- clean Ir(111), surface Ir atom (bonded to 9 Ir, and to Zr of the adsorbate; level with the adsorbate-free surface's top heavy atom) beside intact adsorbed ZrCl4, coverage 0.98 per nm²: r²SCAN ΔSCF on r²SCAN+rVV10 geometries (remark: its lab check passed, but had no case like this) core-level Ir 4f7/2 binding energy (from the Fermi level, calibrated to one measured line) 60.43 eV, core-level Ir 4f7/2 binding-energy shift (relative to the substrate's own line) -0.38 eV, initial-state part of the Ir 4f7/2 shift (relative to the substrate's own line) -0.57 eV, final-state (screening) part of the Ir 4f7/2 shift (relative to the substrate's own line) 0.19 eV